Compound	Symmetry	experimental value	Method	Result
Ti11Cu4S24	R-3	-	r²SCAN	density 3.60 g/cm³; energy above competing phases 35 meV/atom; cohesive energy 4.83 eV/atom; states at Fermi level 0.15 per eV per atom
Al33Ga2Au10N35	P3m1	-	GGA-PBEsol	density 6.35 g/cm³; energy above competing phases 27 meV/atom; states at Fermi level 0.04 per eV per atom
CsInO2	I-42d	-	r2SCAN+rVV10	density 5.66 g/cm³; energy above competing phases 14 meV/atom; cohesive energy 4.01 eV/atom
In2PbS4	Pnma	In2PbS4 (monoclinic): density 5.23 g/cm³ (calculated from X-ray cell)	r²SCAN	density 5.93 g/cm³; energy above competing phases -4 meV/atom; cohesive energy 3.52 eV/atom
W2SiS6	Aem2	-	r2SCAN+rVV10	density 4.76 g/cm³; energy above competing phases 29 meV/atom; cohesive energy 5.29 eV/atom
NbTl3S4	I-43m	-	r2SCAN+rVV10	density 6.22 g/cm³; energy above competing phases -38 meV/atom; cohesive energy 4.04 eV/atom
Ti4La3Si2N11	P4bm	-	revTPSS	density 4.76 g/cm³
SnNi2Ti2	P42/mnm	-	r²SCAN	density 7.51 g/cm³; energy above competing phases 13 meV/atom; cohesive energy 4.88 eV/atom; states at Fermi level 0.46 per eV per atom
ZrSiSe	P4/nmm	density 5.98 g/cm³ (tetragonal, X-ray density)	r2SCAN+rVV10	density 5.94 g/cm³; energy above competing phases -110 meV/atom; cohesive energy 5.74 eV/atom; states at Fermi level 0.10 per eV per atom
TaN	I41md	TaN (hexagonal, P-62m): cohesive energy 7.8 eV per atom (atomization enthalpy at 298 K, thermochemical cycle); TaN (phase not stated): density 13.7 g/cm³	r²SCAN	density 15.02 g/cm³; cohesive energy 7.67 eV/atom
Li3Mg2Si5	P4/mmm	-	r²SCAN	density 2.29 g/cm³; energy above competing phases 188 meV/atom; cohesive energy 3.15 eV/atom; states at Fermi level 0.24 per eV per atom
Al5RhRuSi	P-6m2	-	r²SCAN	density 5.11 g/cm³; energy above competing phases 51 meV/atom; cohesive energy 4.89 eV/atom; states at Fermi level 0.30 per eV per atom